When the reaction [C2H3O2]* + HfCp2Me2 → Me* + [C2H3O2]Hf(C5H5)2Me* (HfCp2Me2 = bis(cyclopentadienyl)dimethylhafnium) at a full inhibitor layer of acetic acid (bound by AcOH + OH* → C2H3O2* + H2O; 6.7 per nm²), less one molecule per cell, on amorphous HfO$_{2}$ with 6.7 OH/nm² (surface cell area 1.19 nm²) is calculated with HSE06-D3(BJ)//r2SCAN+rVV10 (remark: not checked against measurements; one patch of a glass that a learned potential made), the ΔE, separated reactants → adsorbed products is 0.54 eV. When the reaction Si-N + H2O → Si-OH + H-N of one molecule with one Si-N bond in Si$_{2}$N$_{2}$O with an amorphous structure (lowest value found among bonds of this type) is calculated with PBE0-D3(BJ) on r2SCAN+rVV10 geometries (remark: the same calculation in r2SCAN+rVV10 missed its lab check on reaction energies; a learned potential made the glass), the ΔE$_{r}$ with respect to the isolated gas molecule and the empty glass host (exothermic if < 0) is -1.98 eV. When the reaction Ir(C2H4)(acac)* → Ir(acac)* + C2H4* on Ir(211) (acac: acetylacetonate) is calculated with r2SCAN+rVV10//rev-vdW-DF2 (remark: this method puts whole depositions too far uphill), the ΔE$_{rxn}$ (species adsorbed separately) is -0.42 eV. When the reaction [C2H5O]* + Mo(NtBu)2(NMe2)2 → NMe2* + [C2H5O]Mo(NtBu)2(NMe2) (Mo(NtBu)2(NMe2)2 = bis(tert-butylimido)bis(dimethylamido)molybdenum) at a full inhibitor layer of ethanol (bound by EtOH → C2H5O* + ½ H2; 6.7 per nm²), less one molecule per cell, on pristine (100) surface of TiN (surface cell area 1.78 nm²) is calculated with rev-vdW-DF2//r2SCAN+rVV10 (remark: not checked against measurements), the ΔE, separated reactants → adsorbed products is -0.22 eV and the reaction energy including product desorption, relative to the separated reactants is 0.43 eV. We ran optB88-vdW//rev-vdW-DF2 on the reaction SiBr2CH3* → SiBrCH3* + Br* on W(110) (remark: not checked against measurements) and found that its ΔE$_{rxn}$ (species adsorbed separately) is 1.81 eV. When the transfer of one hydrogen atom from SiHCl$_{3}$* to the surface, leaving SiCl$_{3}$*, on O-modified CoSi(100) (Co/Si-terminated, 7.7 preadsorbed O/nm²) (supercell area of 1.17 nm²) is calculated with r2SCAN+rVV10//rev-vdW-DF2 (remark: not checked against measurements; the surface itself rearranges; the energy of spin polarization is rev-vdW-DF2's; the layer rearranges into a lower form than its reference; an adsorbed state may be short-lived; it may split as it lands; the layer has a lower arrangement that the search missed; the slab's lower magnetic state isn't used), the ΔE$_{rxn}$ (species adsorbed separately) is -1.58 eV. We ran r2SCAN+rVV10//rev-vdW-DF2 on CH$_{2}$N* → CH$_{2}$* + N* on Al/Co-terminated CoAl(110) (remark: not checked against measurements; the slab's lower magnetic state isn't used) and found that its ΔE$_{rxn}$ (species adsorbed separately) is 0.10 eV. When the reaction Ni(iPr-amd)* + H* → Ni* + HiPr-amd* on Al/Ni-terminated NiAl(110) (HiPr-amd: N,N'-diisopropylacetamidine, iPr-amd: N,N'-diisopropylacetamidinate) is calculated with rev-vdW-DF2 (remark: this method puts whole depositions too far uphill), the ΔE$_{rxn}$ (species adsorbed separately) is 0.46 eV. When the etch step (*O)3Si(CH3) + HCl(g) → (*O)2SiCl(CH3) + *OH (HCl breaking the Si-O back bond) on a-SiO$_{2}$ with Si-CH$_{3}$ species at an areal density of 4.1 nm⁻² (reacting Si initially has nearest neighbors O at 1.61, 1.64 and 1.66 Å and C at 1.84 Å and loses its bond to the one at 1.66 Å, 1.45 nm² cell) is calculated with r2SCAN+rVV10 (remark: not checked against measurements; may include the release of crowding strain; one patch of a glass that a learned potential made; one site of one small amorphous model), the energy change on forming the product from the separated reactants is -1.03 eV. When the dissociation of Mo(CH$_{3}$C(CH$_{2}$)(CH$_{3}$)N)* into Mo* and CH$_{3}$C(CH$_{2}$)(CH$_{3}$)N* on Si-terminated Mo$_{3}$Si(110) is calculated with rev-vdW-DF2 (remark: this method puts whole depositions too far uphill), the ΔE$_{rxn}$ (species adsorbed separately) is 0.16 eV. When the reaction Cu(P(CH3)3)(Cp)* → Cu(cyclo[CCHCHCHCH])(P(CH3)3)* + H* on Al-terminated θ-CuAl2(001) is calculated with optB88-vdW//rev-vdW-DF2 (remark: this method puts whole depositions too far uphill), the ΔE$_{rxn}$ (species adsorbed separately) is -0.16 eV. When the etch step (*Si)GeHCl2 → *SiH + GeCl2(g) (GeCl2 leaving) on slab of Si(111) whose top-layer atoms are each capped with one H (cell area 1.15 nm²) is calculated with HSE06-D3(BJ)//r2SCAN+rVV10 (remark: r2SCAN+rVV10 missed its lab check on desorption), the energy change on reaction to the separated products is 1.17 eV and the desorption energy E$_{des}$ of the volatile product is 0.58 eV. When the reaction MoH2(cyclo[CCHCHCHCH])(Cp)* → MoH2(Cp)* + cyclo[CCHCHCHCH]* on Mo(111) is calculated with r2SCAN+rVV10//rev-vdW-DF2 (remark: this method puts whole depositions too far uphill), the ΔE$_{rxn}$ (species adsorbed separately) is -0.26 eV. When acac loss from adsorbed RuO(acac), giving RuO* + acac*, on Ru(0001) (acac: acetylacetonate) is calculated with RPBE//rev-vdW-DF2 (remark: this method puts whole depositions too far uphill), the ΔE$_{rxn}$ (species adsorbed separately) is -0.07 eV. When the reaction SiClF* → SiF* + Cl* on Si-terminated C49-TiSi2(021) (axes a < c < b) is calculated with rev-vdW-DF2 (remark: not checked against measurements), the ΔE$_{rxn}$ (species adsorbed separately) is -0.60 eV. When the dissociation of adsorbed cyclo[CH(SiH$_{2}$)CHCHCHCH] into adsorbed Cp and SiH$_{2}$ on the Si-terminated TiSi(210) surface (lattice parameters b < c < a) is calculated with RPBE//rev-vdW-DF2 (remark: not checked against measurements), the ΔE$_{rxn}$ (species adsorbed separately) is -0.49 eV. When the reaction N-SiH2(NEt2)* + N → N-SiH2(NEtCHMe)* + NH (hydrogen abstraction by a radical; following N-H* + SiH2(NEt2)2 → N-SiH2(NEt2)* + HNEt2; the grafted Si is bonded to one NH of the surface) on β-Si$_{3}$N$_{4}$(0001) slab with 6.0 NH$_{2}$ and 6.0 NH surface sites per nm² (cell area 1.50 nm²) is calculated with r2SCAN+rVV10 (remark: not checked against measurements), the energy of reaction ΔE$_{r}$ (reactants and products both separated) is 0.35 eV, the energy of the adsorbed products relative to the separated reactants, prior to desorption is 0.15 eV and the desorption energy of the gaseous byproduct is 0.20 eV. We ran rev-vdW-DF2 on the reaction CH3NHCH2* → CH3NHCH* + H* on Ni(111) (remark: not checked against measurements) and found that its ΔE$_{rxn}$ (species adsorbed separately) is -0.05 eV. When the splitting of surface-bound SiHF$_{2}$ into surface-bound SiHF and one fluorine adatom on the nickel/silicon-terminated (010) face of NiSi (b the shortest axis, c the longest) is calculated with optB88-vdW//rev-vdW-DF2 (remark: not checked against measurements), the ΔE$_{rxn}$ (species adsorbed separately) is -0.47 eV. When bond scission in CCC* to give C2* and a carbon adatom on the Ru/Si-terminated (110) facet of RuSi in its CsCl-type phase is calculated with r2SCAN+rVV10//rev-vdW-DF2 (remark: not checked against measurements), the ΔE$_{rxn}$ (species adsorbed separately) is 0.31 eV. When the reaction N-AlMe2* + N → N-AlMe(CH2)* + NH (hydrogen abstraction by a radical; following N-H* + AlMe3 → N-AlMe2* + CH4; the grafted Al is bonded to one N and one NH2 of the surface) on AlN(10-10), with one NH2 on each top Al and one H on each top N (0.93 nm² cell) is calculated with RPBE//r2SCAN+rVV10 (remark: not checked against measurements), the energy of reaction ΔE$_{r}$ (reactants and products both separated) is 0.47 eV, the energy of the adsorbed products relative to the separated reactants, prior to desorption is 0.52 eV and the desorption energy of the gaseous byproduct is -0.05 eV. We ran r2SCAN+rVV10//rev-vdW-DF2 on the reaction Co(EtCp)* + O* → Co(cyclo[C(CHCH3)CHCHCHCH])* + OH* on Co(0001) (remark: this method puts whole depositions too far uphill) and found that its ΔE$_{rxn}$ (species adsorbed separately) is 0.21 eV. We ran optB88-vdW//rev-vdW-DF2 on bond scission in adsorbed AlH(N(CH$_{3}$)$_{3}$) yielding the adsorbates AlH and N(CH$_{3}$)$_{3}$ on the Rh(111) facet (remark: this method puts whole depositions too far uphill) and found that its ΔE$_{rxn}$ (species adsorbed separately) is 0.32 eV. We ran optB88-vdW//r2SCAN+rVV10 on the reaction O-[C3H9Si]* + MoCl5 → O-MoCl4* + [C3H9Si]Cl at a full inhibitor layer of (dimethylamino)trimethylsilane (bound by SiMe3(NMe2) + H* → SiC3H9* + C2H7N; 2.8 per nm²) on Cu$_{2}$O(100) with bridging OH at an areal density of 5.6/nm², standing in for copper's native oxide (surface cell area 1.43 nm²) (remark: not checked against measurements) and found that its reaction energy including product desorption, relative to the separated reactants is -1.15 eV. When the reaction [C2H5O]* + MoCl5 → Cl* + [C2H5O]MoCl4 at a full inhibitor layer of ethanol (bound by EtOH + OH* → C2H5O* + H2O; 3.4 per nm²) on amorphous MoO3 with 4.1 OH per nm² (a model of molybdenum's native oxide) (1.46 nm² cell) is calculated with HSE06-D3(BJ)//r2SCAN+rVV10 (remark: not checked against measurements; one patch of a glass that a learned potential made), the reaction energy including product desorption, relative to the separated reactants is -0.18 eV. We ran optB88-vdW//rev-vdW-DF2 on the reaction SiBr3CH3* → SiBr3* + CH3* on Si-terminated NbSi2(10-12) (remark: not checked against measurements) and found that its ΔE$_{rxn}$ (species adsorbed separately) is -0.72 eV. When the reaction Ta(CH3NCH2)(N(CH3)2)4* → Ta(N(CH3)2)4* + CH3NCH2* on Si-terminated TaSi2(10-12) is calculated with r2SCAN+rVV10//rev-vdW-DF2 (remark: this method puts whole depositions too far uphill), the ΔE$_{rxn}$ (species adsorbed separately) is -1.41 eV. When the reaction Si-H + NH3 → Si-NH2 + H2 of one molecule with one Si-H bond in a-SiN:H ([H] = 20 at.%, cell composition Si$_{44}$N$_{62}$H$_{26}$) (at one typical bond of length 1.48 Å, where the Si under attack is bound to H at 1.48 Å and three N at 1.71, 1.75 and 1.75 Å, and the departing H to 1 Si) is calculated with rev-vdW-DF2 on r2SCAN+rVV10 geometries (remark: the same calculation in r2SCAN+rVV10 missed its lab check on reaction energies; the glass is a bond-switching model), the reaction energy ΔE (from the isolated molecule and bare glass, byproduct released as gas, negative if favorable) is -0.30 eV. We ran rev-vdW-DF2//r2SCAN+rVV10 on the etch step NF3(g) → F (on 1 Ti) + NF2 (on 1 Ti) (NF3 breaking its N-F bond) on unpassivated TiC(100) surface (1.21 nm² supercell) (remark: not checked against measurements; the path was followed in a higher electronic state) and found that its energy of the product relative to the separated reactants is -1.93 eV. When the reaction Rh(CH2CHCH)* → Rh* + CH2CHCH* on Si-terminated MnP-type RhSi(011) (axes b < a < c) is calculated with r2SCAN+rVV10//rev-vdW-DF2 (remark: this method puts whole depositions too far uphill), the ΔE$_{rxn}$ (species adsorbed separately) is 0.30 eV. When the reaction CH3OH* → CH3* + OH* on Al/Sc-terminated Al3Sc(111) is calculated with RPBE//rev-vdW-DF2 (remark: not checked against measurements), the ΔE$_{rxn}$ (species adsorbed separately) is -1.18 eV. We ran r2SCAN+rVV10//rev-vdW-DF2 on acac loss from adsorbed SiClOC(CH$_{3}$)(CHC(CH$_{3}$)(O)), giving acac* + SiCl*, on Co/Si-terminated CoSi$_{2}$(110) (acac: acetylacetonate) (remark: not checked against measurements) and found that its ΔE$_{rxn}$ (species adsorbed separately) is -0.41 eV.